Computed values

Q: What does r²SCAN+SOC give for Au6 Hg2 Pt3 Zn1 [Cmm2] (ε_biax = +2% in the (100) plane)?
A: The DOS within ~0.4 eV of E_F is 0.327 states/eV per atom.

Task: estimate the HSE06 result for Ba1 Pt1 Si3 [I4mm].
Answer: DOS within ~0.4 eV of E_F 0.281 states/eV per atom and maximum phonon frequency at Γ (simulation cell) 350.5 cm-1